optB88-vdW//rev-vdW-DF2 run on reaction N2H4* → 2 NH2* on Mo(110) precovered with 1.1 PhMe per nm², 1.75 nm² of surface per periodic cell (remark: the same calculation in rev-vdW-DF2 missed its lab check on clean surfaces' barriers; the clean surface's cell may differ in width) finished: transition-state destabilisation relative to the clean surface, both energies referenced to the gas (positive = less stable) = 0.19 eV
hybrid DFT (HSE06) run on cubic GaAl3P4 in P-43m, No. 215, niobium replacing gallium, alloy with ordered site occupancies finished: lowest stable net charge = 0.00 e
HSE06 on r2SCAN geometries run on a-InGaZnO (In:Ga:Zn = 2:1:3), H atom (neighbours Zn at 1.74 Å (which has 4 O), In at 1.82 Å (5 O); nearest O at 2.49 and 2.52 Å) at interstitial H (charge -1; as H on metal; nearest metals Zn at 1.7 Å, In at 1.8 Å, Zn at 2.7 Å, Zn at 2.8 Å and Zn at 3.0 Å) (remark: such values missed their lab check, which had only other elements; a learned potential made the glass; usually not the lowest form at this charge; includes a lasting rearrangement of the glass) finished: ²H quadrupole coupling constant C_Q = 0.079 MHz, quadrupolar asymmetry = 0.02
hybrid DFT (HSE06) run on zircon-type HfSiO4, rhodium replacing silicon, μ_i = μ_i(pure element) for every species (remark: an unsure finite-size correction; a hybrid suits this metal reservoir poorly; not checked against measurements) finished: defect formation energy at the valence band maximum (q = -5) = 35.10 eV
DFT (r2SCAN) run on amorphous In-Ga oxide (In:Ga = 1:5), In atom (bonded to 6 O; 3.82 Å from the defect) at an O vacancy with one H 2.8 Å away (charge -1; as H on metal; the missing O was bonded to 3 Ga; the metals nearest to the vacant site are Ga at 1.5 Å, Ga at 1.7 Å, Ga at 2.2 Å, Ga at 3.2 Å and Ga at 3.3 Å) (remark: not checked against measurements; a learned potential made the glass; metals trap two of the electrons, and in HSE06 such forms are almost never as stable as charge +1; without the cell's charged background, about 0.2 eV higher per unit of positive charge; with the core hole its sign may differ) finished: initial-state In 1s core-level binding energy shift relative to the In average in the defect-free film = -0.73 eV, In 1s BE shift (initial state only, same atom, defective minus pristine) = 0.00 eV
HISS run on V_O defect in the interface region of a-ZrO2 on a-SiO2, 2-coordinated site (all Si) in a-SiO2, 4.1 Å away from interface 2, E_F at the top of the a-ZrO2 valence band, μ set by molecular O2 (remark: one site in one model; not converged with the cell's size; not checked against measurements) finished: formation energy of the +2 charge state = 0.51 eV
rev-vdW-DF2 run on α-cristobalite SiO2(101) with 4.9 single silanols per nm², band of the torsion of OH bonded to Si (mixed with the C-C stretch of CH3 bonded to C; one mode per cell) at the reacting site after the step O-HfCl3* + tBuOH → O-HfCl2(OtBu)* + HCl (earlier: HfCl4 binds at O-H and loses Cl as HCl), 1.6 nm² cell (remark: not checked against measurements; the product may have lower forms) finished: IR intensity per cell from the dynamic dipole normal to the surface = 2.2 km/mol
LAK on r2SCAN geometries run on a-GaZnO (Ga:Zn = 1:2), O atom (bonded to 1 Ga and 3 Zn; 3.67 Å from the defect) at interstitial H (charge -1; as a hydroxyl; nearest metals Zn at 2.4 Å, Zn at 2.5 Å, Zn at 2.6 Å, Zn at 2.6 Å and Ga at 3.2 Å) (remark: such values missed their lab check; a learned potential made the glass; metals trap two of the electrons, and in HSE06 such forms are almost never as stable as charge +1; includes a lasting rearrangement of the glass) finished: C_Q (e²qQ/h) of ¹⁷O = 2.27 MHz
PBE0-D3(BJ)//ωB97X-D3(BJ) run on the reactant complex of the gas-phase protolysis Ta(OH)3F2 + H2O → Ta(OH)4F + HF, singlet (remark: not checked against measurements) finished: 298 K enthalpy referenced to the isolated reactants = -54.8 kJ/mol
DFT (r2SCAN) run on a-InZnO (In:Zn = 2:1), Zn atom (bonded to 4 O at 1.94 to 2.09 Å), non-defective cell, melt-quench realization 6 (remark: such values missed their lab check; a learned potential made the glass) finished: electric quadrupole interaction constant C_Q(⁶⁷Zn) = -21.6 MHz, quadrupolar asymmetry = 0.85
RPBE run on Ta diffusion along the coincidence interface of Mo(110) with Ti-terminated TiN(111), matched at 14:13 surface cells, rotated by 0.8°, TiN strained by 0.2% and -2.7% (remark: the same calculation in r2SCAN missed its lab check; an idealized interface) finished: E_segr vs the solute in its ground-state site in bulk Mo (<0 = bound) = 0.09 eV
PBE0-D3(BJ)//ωB97X-D3(BJ) run on the gas-phase protolysis GaFI2 + HI → GaI3 + HF (remark: the same calculation in ωB97M-V missed its lab check on activation energies) finished: enthalpy of activation at 298 K (singlet pathway, from separated reactants) = -22.2 kJ/mol